Formula & Space group & System & Theory & Remark & Result \\
\hline
Nb-Cu-Au-Zn compound Nb₃CuAu₂Zn₆ & Cmmm, orthorhombic & -3.6% uniaxial strain parallel to [010] & r²SCAN+SOC & doubtful & total energy per atom referenced to zero strain 5.069 meV per atom \\
ordered MgSe₀.₅Te₀.₅ & R3̄m, rhombohedral & -1.6% (0001) biaxial strain & WC & - & total energy per atom referenced to zero strain 4.203 meV per atom; avg. in-plane stress (+ = tension) -1.867 GPa \\
In2Al3P4Sb & R3m & +1% biaxial strain in the (11-20) plane & GFN1-xTB (tight binding) & - & total energy per atom referenced to zero strain 1.463 meV per atom; avg. in-plane stress (+ = tension) 1.081 GPa \\
cesium thallium chloride (Cs₄TlCl₅) & I4, tetragonal & -1.2% uniaxial strain parallel to [100] & DFT (LDA) & - & total energy per atom referenced to zero strain 0.457 meV per atom; uniaxial tensile stress (negative in compression) -0.319 GPa \\
Ba₄N₂HI & R3̄m, rhombohedral & +0.75% uniaxial strain parallel to [0001] & AM05 & - & total energy per atom referenced to zero strain 0.260 meV per atom; uniaxial tensile stress (negative in compression) 0.401 GPa \\
Ruddlesden–Popper Ti₃Sr₄O₁₀ & - & -1.6% (110) biaxial strain & rigid-ion Morse (force field) & - & total energy per atom referenced to zero strain 6.559 meV per atom; avg. in-plane stress (+ = tension) -5.263 GPa \\
cubic magnesium silicide & - & under +1.5% shear between [001] and [110] & CHGNet 0.3.0 (machine-learned potential) & - & total energy per atom referenced to zero strain 0.094 meV per atom; τ_shear 0.092 GPa \\
AlB₃N₄ & P4̄m2, tetragonal & +3.6% (001) biaxial strain & SG4 & - & total energy per atom referenced to zero strain 34.56 meV per atom; avg. in-plane stress (+ = tension) 21.54 GPa \\
yttrium aluminum nitride (YAlN₂) & P3m1, trigonal & -1.5% (101̄0) biaxial strain & DFT-r2SCAN & - & total energy per atom referenced to zero strain 4.628 meV per atom; avg. in-plane stress (+ = tension) -3.345 GPa \\
wurtzite beryllium telluride & - & +1.2% (0001) biaxial strain & SCAN+rVV10 & - & total energy per atom referenced to zero strain 2.968 meV per atom; avg. in-plane stress (+ = tension) 1.722 GPa \\
magnesium sulfate (MgSO₄) & I4̄, tetragonal & -1% uniaxial strain parallel to [001] & PET-OMat-S (machine-learned potential) & - & total energy per atom referenced to zero strain 0.104 meV per atom; uniaxial tensile stress (negative in compression) -0.182 GPa \\
potassium sodium iridium hydride (K₂NaIrH₆) & Fm3̄m, cubic & +0.8% (110) biaxial strain & PET-MAD-S 1.6 (machine-learned potential) & - & total energy per atom referenced to zero strain 0.365 meV per atom; avg. in-plane stress (+ = tension) 0.538 GPa \\